Computed values

Within DFT (r2SCAN), a neutral B vacancy in AlB2-type NbB2 (space group P6/mmm) (24-atom cell, Nb-rich) is found to have an E_form of -0.8 eV.

Neutral Va_{Mg} (next to 12 Cu, 1 Mg and 3 Y) in Mg3YCu8 (space group P1, #1) (pure-element reservoirs, 36-atom supercell) was studied in hybrid DFT (HSE06) (remark: doubtful: it includes the strain energy of another functional's geometry), where its E_form equals 1.0 eV.

Within hybrid DFT (HSE06), a neutral Bi-on-Pd antisite (site 1 of 3) in Pd8In2Bi (space group P4/mmm) (33-atom cell, from the pure elements) (remark: doubtful: it includes the strain energy of another functional's geometry) is found to have an E_form of 0.8 eV.

Neutral In_{Hf} in HfAuIn (space group I4/mmm, #139) (pure-element reservoirs, 30-atom supercell) was studied in SG4 (remark: doubtful: it includes the strain energy of another functional's geometry), where its E_form equals 1.0 eV.

Neutral Va_{Zn} (site 2 of 3) in Zn6Se5Te (space group P31m, #157) (pure-element reservoirs, 36-atom supercell) was studied in DFT (r2SCAN), where its E_form equals 3.5 eV.

Within r2SCAN+SOC, neutral N_{i} in AgSb3 (space group R-3m, #166) (supercell size: 52 atoms, chemical potential limit: Sb-rich) (remark: doubtful: it includes the strain energy of another functional's geometry) is found to have an E_form of 1.9 eV.

Neutral Ga_{i} in SrAg2InGa (space group Imm2, #44) (pure-element reservoirs, 25-atom supercell) was studied in DFT (PBEsol), where its E_form equals 0.8 eV.

Within hybrid DFT (HSE06), neutral Va_{Se} in MnNiSe2O8 (space group P-3m1, #164) (pure-element reservoirs, 36-atom supercell) (remark: not the ground state; doubtful: it includes the strain energy of another functional's geometry) is found to have an E_form of 9.8 eV.

A neutral Sn interstitial in Cd4Sn5GeO16 (space group P-1) (26-atom cell, from the pure elements) was studied in WC (remark: doubtful: it includes the strain energy of another functional's geometry), where its E_form equals 0.1 eV.

Within hybrid DFT (HSE06), neutral N_{i} in C15 LuRh2 (space group Fd-3m, #227) (supercell size: 24 atoms, chemical potential limit: Lu-rich) (remark: doubtful: it includes the strain energy of another functional's geometry) is found to have an E_form of 1.0 eV.

Neutral Bi_{i} in Bi3Sb3Se2Te7 (space group P1, #1) (pure-element reservoirs, 30-atom supercell) was studied in rVV10, where its E_form equals 1.6 eV.

Within SevenNet-l3i5 (machine-learned potential), neutral Mg_{In} (site 1 of 2) in Mg3In2SnO8 (space group Cm, #8) (pure-element reservoirs, 28-atom supercell) is found to have an E_form of -0.8 eV.

Within MACE-MPA-0 (machine-learned potential), a neutral Ga vacancy (site 1 of 2) in Ga3AlB4N8 (space group Cm) (32-atom cell, from the pure elements) (remark: doubtful: it includes the strain energy of another functional's geometry) is found to have an E_form of 3.9 eV.

Within PET-OMAD-S (machine-learned potential), neutral As_{Si} (site 2 of 3) in a sheet of SiAs (supercell size: 36 atoms, chemical potential limit: As-rich) is found to have an E_form of 0.8 eV.

Within PET-OMat-S (machine-learned potential), neutral Va_{Te} (site 2 of 3) in W2Mo2S5Te3 (space group Pm, #6) (pure-element reservoirs, 24-atom supercell) (remark: doubtful: it includes the strain energy of another functional's geometry) is found to have an E_form of 2.2 eV.

Within DFT (PBEsol), neutral Va_{Ga} (site 5 of 5) in InGa5Sb6 (space group P3m1, #156) (pure-element reservoirs, 36-atom supercell) (remark: doubtful) is found to have an E_form of 1.8 eV.

Within DFT (r2SCAN), neutral Va_{B} in AgBGeO4 (space group I-4, #82) (pure-element reservoirs, 28-atom supercell) is found to have an E_form of 7.8 eV.

Neutral Va_{Br} in Cs2ZrCl4Br2 (space group C2/m, #12) (pure-element reservoirs, 36-atom supercell) was studied in vdW-DF-C09 (remark: doubtful: it includes the strain energy of another functional's geometry), where its E_form equals 4.0 eV.

Neutral Va_{Au} in La2PtAuZn4 (space group Amm2, #38) (pure-element reservoirs, 32-atom supercell) was studied in PET-MAD-S 1.6 (machine-learned potential), where its E_form equals 1.7 eV.

Within DFT (r2SCAN), neutral Ag_{Zn} in MgAg3ZnGa (space group P21/m, #11) (pure-element reservoirs, 36-atom supercell) is found to have an E_form of 0.0 eV.

Neutral Va_{Bi} (next to 2 Se and 4 Te) in a sheet of Bi4Sb2SeTe8 (pure-element reservoirs, 30-atom supercell) was studied in MS1 (remark: doubtful: it includes the strain energy of another functional's geometry), where its E_form equals 1.6 eV.

Neutral Va_{Hg} (next to 4 S) in Cd3Hg2S4Te (space group Imm2, #44) (pure-element reservoirs, 30-atom supercell) was studied in SevenNet-l3i5 (machine-learned potential), where its E_form equals 1.7 eV.

Neutral Al_{Sc} (site 4 of 4) in Y3Sc4AlN8 (space group P2, #3) (pure-element reservoirs, 32-atom supercell) was studied in WC (remark: doubtful: it includes the strain energy of another functional's geometry), where its E_form equals 2.2 eV.

Neutral Va_{Pt} in IrCo6Pt (space group Pmmm, #47) (pure-element reservoirs, 32-atom supercell) was studied in MS-B86bl (remark: doubtful: it includes the strain energy of another functional's geometry), where its E_form equals 1.5 eV.